Within HSE06 on r2SCAN geometries, a single interstitial Al atom in a-Hf2Si2O5N2 (Fermi level at the middle of the band gap) (remark: not checked against measurements; a learned potential made the glass) is found to have a most stable charge state of 3 e.
A vacancy on the B sublattice (VB) in h-BN (P63/mmc) (total magnetization (μB): 1 for q = -2, 0 for q = -3, metastable minimum for q = -3) was studied in HSE06 hybrid DFT (remark: an unsure charge correction; such values missed their lab check), where its emission width at 0 K (hole capture at charge -3) equals 0.46 eV.
Within r2SCAN+rVV10, tetragonal P42/nmc Hf0.5Zr0.5O2 with Mg and Ta substituting 6.25% and 12.5% of the cations, respectively (fully relaxed, single Hf13Zr13Ta4Mg2O64 SQS) (remark: the tetragonal cell is distorted, and is tetragonal only on average) is found to have a volume per cation site of 33.05 Å³.
Within r2SCAN meta-GGA, an In atom (bonded to 5 O; 2.68 Å from the defect) at an O vacancy holding one H (charge +1; as H on metal; the missing O was bonded to 3 In and 1 Zn; nearest metals In at 2.0 Å, Zn at 2.2 Å, In at 2.2 Å, In at 2.7 Å and Zn at 3.3 Å) in a-In-Zn-O (cation ratio In:Zn = 2:1) (remark: such values missed their lab check, which had only other elements; a learned potential made the glass) is found to have a quadrupole coupling C_Q of ¹¹⁵In of 136 MHz and a field-gradient asymmetry η of 0.83.
The W-vacancy pair (WHf–VZr) in ordered Hf0.5Zr0.5O2 (Pc) (polar orthorhombic phase, Hf and Zr in alternate (001) planes, charge -1, spin 1/2, about C1 symmetry, nucleus: O with 2 Hf at 2.16 to 2.29 Å, 2 Zr at 2.18 to 2.27 Å and 1 O at 2.22 Å, 2.22 Å from the atom with the most spin) was studied in HSE06 hybrid DFT (remark: this charge is never the stable one), where its isotropic ¹⁷O hyperfine coupling a equals -50.4 MHz, its axial ¹⁷O hyperfine coupling b (A∥ = a + 2b) equals -27.6 MHz, its quadrupole coupling eQVzz/h of ¹⁷O equals -2.27 MHz, its field-gradient asymmetry η equals 0.58, its net spin on the atom (in its Voronoi cell) equals 0.162 electrons and its net s spin on the atom (in its PAW sphere) equals 0.007 electrons.
Within RPBE//rev-vdW-DF2, the elementary step HCOOH* → HCO* + OH* on Mo(321) at an Cl precoverage of 7.2 nm⁻² (slab area 1.11 × 10⁻¹⁴ cm² per cell) (remark: the layer rearranges into a higher form than its reference, and a lower one may exist; the reactant is unbound in this method, so this means little) is found to have an activation barrier from the adsorbed reactant of 0.41 eV.
a short-circuited TiN(111)/Hf0.5Zr0.5O2(001)/TiN(111) capacitor with a polar Pca2_1 film and Ti-terminated electrodes (8 cation planes thick, ordered alloy, rock-salt TiN strained to fit the film, abrupt single-domain model, polarization counted from cubic fluorite, with La in place of all the outermost cations and 1/2 O removed for each outermost cation at its top interface, polarized toward the top interface) was studied in r2SCAN+rVV10 (remark: not checked against measurements), where its out-of-plane polarization in the film's middle as a share of the bulk's equals 99 %.
The band of the symmetric C-H stretch of CH2 bonded to C and Zn (mixed with the antisymmetric C-H stretch of CH3 bonded to C; one mode per cell) at the reacting site after the step ZnEt2 → ZnEt* + Et* on bare Rh(111) (1.0 nm² cell) was studied in rev-vdW-DF2 (remark: the product may have lower forms), where its mean length of the stretching bonds equals 1.103 Å.
A Ga atom (bonded to 5 O; 3.50 Å from the defect) at an O vacancy (charge +2; the missing O was bonded to 1 In and 2 Ga; nearest metals Ga at 2.1 Å, Ga at 2.2 Å, In at 2.9 Å, In at 3.3 Å and Ga at 3.4 Å) in amorphous In-Ga oxide (In:Ga = 1:2) was studied in r2SCAN meta-GGA (remark: not checked against measurements; a learned potential made the glass; without the cell's charged background, about 0.2 eV higher per unit of positive charge; with the core hole its sign may differ), where its initial-state Ga 1s binding-energy shift (relative to its element's mean in the defect-free film) equals -0.13 eV and its initial-state Ga 1s binding-energy shift (relative to the same atom without the defect) equals 0.53 eV.
Substitutional Cu (CuGe) in Ge (at the measured lattice, charge -2, spin 1/2, about Cs symmetry, nucleus: Cu with 4 Ge at 2.30 to 2.35 Å, part of the defect, 2.35 Å from the atom with the most spin) was studied in HSE06 hybrid DFT (remark: not checked against measurements; probably depends on the cell's size; sensitive to the k-mesh), where its quadrupole coupling eQVzz/h of ⁶³Cu equals -36.5 MHz and its field-gradient asymmetry η equals 0.06.
interstitial H in amorphous In-Ti oxide (In:Ti = 5:1) was studied in HISS (remark: a learned potential made the glass; not checked against measurements; only 6 of 18 sites gave a value), where its standard deviation over sites of the lowest single-hop barrier (charge -1, from H on metal to a hydroxyl) equals 0.40 eV.
near-interfacial oxygen vacancy in the HfO2/GaN(0001) system (1.5 Å deep in a-HfO2 on N-face GaN (000-1), interface 2, 3 Hf neighbours) was studied in TASK (remark: one site in one model; one charge is only metastable; the glass itself may hold the carrier; the defect moves or rebonds away from this site; the same calculation in HSE06 missed its lab check), where its transition level above valence band of GaN (0/-1) equals 3.62 eV.